HoAl3(BO3)4 (space group R32), (10-11) surface, terminated by O over O and B and, on the other side, terminated by O over O and Al by r2SCAN -> average surface formation energy 1.03 J m-2, occupied surface-state energy referenced to the valence band top 1.07 eV, offset of the empty surface band minimum below the bulk CBM 0.21 eV, average isotropic surface stress (positive = tensile) 3.1 N/m
La5Pb3 (space group P63/mcm), (10-11) surface, terminated by La over Pb by r2SCAN -> surface energy γ 0.8 J m-2
calcium ferrite-type SrSc2O4, iron atom occupying a scandium lattice site (Fe_Sc), 4c site (0.07, 0.25, 0.39) by r2SCAN with HSE06 band edges (remark: further charges may be stable) -> number of unpaired electrons (q = +2) 3, number of unpaired electrons (q = +1) 4, number of unpaired electrons (q = 0) 5, number of unpaired electrons (q = -1) 4
ZrO2 (space group P42/nmc), Co on Zr's site by r2SCAN with HSE06 band edges (remark: further charges may be stable) -> ε(3+/0) − E_v 1.42 eV, E_c − ε(3+/0) 4.28 eV, acceptor ionization energy (0/-) 1.59 eV, E_c − ε(0/-) 4.11 eV, ε(-/2-) − E_v 2.50 eV, E_c − ε(-/2-) 3.21 eV
CuC4ONH7Cl (space group C2/m), (100) surface, terminated by O (out of CuC2ONH2) over H (out of 3 H), C, CH2, 2 H (out of 3 H), CuC2NH2 (out of CuC2ONH2) and 2 Cl, from the bulk band edges by r2SCAN+rVV10 -> E_vac − E_CBM 2.5 eV
Sr2Pd2In (space group C2/c), neutral missing palladium atom (v_Pd), Pd-rich growth conditions by r2SCAN -> formation energy 1.6 eV
SnVSbO6 (space group P42nm), (110) surface, terminated by 3 O over Sn2V2Sb2O6, from the bulk band edges by HSE06 -> E_vac − E_CBM 4.7 eV
TaNi2S3 (space group P21/m) by r2SCAN+rVV10 -> d_interlayer (bulk) 5.79 Å, distance of closest approach between atoms of different layers 3.43 Å
Zr3SiO8 (space group I-42m), Al on Si's site by HSE06 -> ε(+/-) − E_v 0.86 eV, E_c − ε(+/-) 4.80 eV
Y4In2O (space group P21/m), (001) surface, terminated by In over Y by r2SCAN -> electron work function 3.6 eV
GeVO4 (space group I41md), (310) surface, terminated by 2 O over GeV, from the bulk band edges by HSE06 -> valence band maximum below the vacuum level 8.1 eV
BaCrS2 (space group P4/nmm) by r2SCAN -> shortest Cr–S distance 2.42 Å, shortest Ba–S distance 3.11 Å